{"formula": "unsupported 6-cation-layer ZrO2 (001) slab cleaved from the tetragonal P42/nmc phase", "case": "Miller indices refer to a 3.6 × 3.6 × 5.2 Å cell, 2 O per 26 Å² cell on each surface replaced by 2 F each", "xc": "r2SCAN+rVV10", "remark": "not checked against measurements; it may have no barrier to the lower form; only metastable", "mean bond length of F bound to 3 cations (inside the film) [Å]": 2.24, "mean Bader charge of F bound to 3 cations (inside the film) [e]": -0.81}